Calculated properties

| formula | space group | system | method | result |
|---|---|---|---|---|
| BaCuGe | P-6m2 | - | HISS | density of states within about 0.2 eV of the Fermi level 0.413 states/eV per atom; mean Fermi velocity 6.199 10⁵ m/s |
| Ta3Ir4Cu | Pmmm | - | r²SCAN+SOC | density of states within about 0.2 eV of the Fermi level 0.780 states/eV per atom |
| tetragonal InTiHf | No. 129 | - | rMS-RPBEl | density of states within about 0.2 eV of the Fermi level 0.898 states/eV per atom |
| tetragonal CuW₅ | No. 123 | lattice fixed to that of Nb₅Cu | DFT-HSE06 | density of states within about 0.2 eV of the Fermi level 0.471 states/eV per atom |
| rhombohedral Cu₃Se₂ | No. 155 | - | HSE03 | density of states within about 0.2 eV of the Fermi level 0.702 states/eV per atom |
| tetragonal Sc₂Si | No. 129 | - | WC | density of states within about 0.2 eV of the Fermi level 0.877 states/eV per atom |
| TaRu3Ge2 | P4/mmm | +1.6% uniaxial strain along [001] | HSEsol | density of states within about 0.2 eV of the Fermi level 0.392 states/eV per atom; uniaxial stress, positive in tension 4.252 GPa |
| orthorhombic PdPtNi₂V₂ | No. 25 | biaxially strained by -0.5% in the (100) plane | DFT-r2SCAN | density of states within about 0.2 eV of the Fermi level 0.805 states/eV per atom; energy relative to the unstrained cell 0.780 meV/atom; mean in-plane stress, positive in tension -2.013 GPa |
| tetragonal PdNiPt₈ | No. 83 | - | DFT (LDA) | density of states within about 0.2 eV of the Fermi level 1.772 states/eV per atom; spin polarisation near the Fermi level -15.05 %; largest spin moment on one atom 0.629 μB |
| tetragonal CdNi₆Ta | No. 123 | - | DFT (LDA) | density of states within about 0.2 eV of the Fermi level 0.880 states/eV per atom |
| hexagonal AuSe₂ | No. 194 | - | DFT-PBEsol | density of states within about 0.2 eV of the Fermi level 0.564 states/eV per atom; Drude plasma energy (mean over directions) 4.325 eV; Drude plasma energy (in the basal plane) 3.401 eV; Drude plasma energy (along c) 5.745 eV; resistivity times mean free path, ρλ (mean over directions) 14.88 10⁻¹⁶ Ω m²; resistivity times mean free path, ρλ (in the basal plane) 24.15 10⁻¹⁶ Ω m² |
| L12 Ir₃Ti | - | biaxially strained by +1% in the (001) plane | TPSS | density of states within about 0.2 eV of the Fermi level 0.667 states/eV per atom; mean Fermi velocity 4.774 10⁵ m/s |